Calculated properties

r²SCAN with hybrid band edges run on amorphous In0.7Hf0.3O1.65 on 4H-SiC (remark: a learned potential made the glass) finished: hole barrier = 2.178 eV
DFT-r2SCAN run on amorphous B2O3 on Ge (remark: a learned potential made the glass; this method failed its lab check) finished: insulator density = 1.553 g/cm³, insulator's optical permittivity = 1.930
r²SCAN+rVV10 run on Ti(0001) (P63/mmc) with a HfO2(001) (P42/nmc) (distorted by relaxation) overlayer (remark: carriers leaked into the film; this method missed its lab check) finished: electronic permittivity of the film along the normal = 4.48
r²SCAN+rVV10 with HSE06 band edges run on W(110) (Im-3m) deposited on OsP2(001) (Pnnm) (remark: this method failed a lab check: a barrier's change between two metals on one substrate) finished: electron barrier = 0.85 eV, hole barrier = 0.53 eV
r²SCAN+rVV10 run on Bi(0001)/BN(0001) (layered boron nitride type) (remark: this method failed its lab check) finished: work of separation = 0.27 J/m², work of adhesion (at most twice the metal's surface energy) = 0.27 J/m², contact angle = 98 degrees
DFT-r2SCAN run on interface between the CaF2 film and the Si(111) substrate (remark: an idealized interface; this method failed its lab check) finished: valence band offset (CaF2 less Si) = -6.19 eV, conduction band offset (CaF2 less Si) = 1.06 eV
r²SCAN+rVV10 with HSE06 band edges run on Ta(100)–ML MoSi2N4 interface (remark: the sheet didn't stay whole; this method failed a lab check: a barrier's change between two contacts, against spectra) finished: electron barrier = -0.024 eV, hole barrier = 2.401 eV
r²SCAN with HSE06 band edges run on Zr3Si2/Si(100), with segregated B (remark: this method failed its lab check) finished: electron barrier = 0.22 eV, hole barrier = 0.90 eV
r²SCAN with hybrid band edges run on interface between a-Si0.9Y0.1O1.95 and ML WS2 (remark: a learned potential made the glass; this method failed its lab check) finished: electron barrier = 2.53 eV, hole barrier = 4.235 eV
HSE06 with spin–orbit coupling run on GaAs0.5Sb0.5/AlAs0.5Sb0.5 heterostructure, (001) orientation, at the in-plane lattice constant of GaP0.3125Sb0.6875 finished: electron barrier from the first layer into the second = 0.387 eV, hole barrier from the first layer into the second = 0.462 eV, theoretical first layer's gap = 0.715 eV, theoretical second layer's gap = 1.565 eV
DFT-r2SCAN run on YPt2/GaAs(100) finished: interface energy = 0.38 J/m²
r²SCAN with hybrid band edges run on interface between a-Hf0.6Si0.4O2 and ML WSe2 (remark: a learned potential made the glass; this method failed its lab check) finished: electron barrier = 1.664 eV, hole barrier = 3.944 eV